With r2SCAN, we obtain for K4Mo14N21 [P-6] an incompressibility of 153 GPa.
Calculations on Zr₃₀In₅CBi₁₈ [P3̄1m] with r2SCAN yield an incompressibility of 100 GPa.